First-principles data

When ScIn2Te4 (Cmmm) is calculated with r2SCAN, the ρ_calc is 5.82 g/cm3, the E_hull (compound itself excluded from the hull) is 78 meV per atom, the atomisation energy per atom is 3.30 eV atom⁻¹ and the total DOS at the Fermi energy is 0.18 per eV per atom.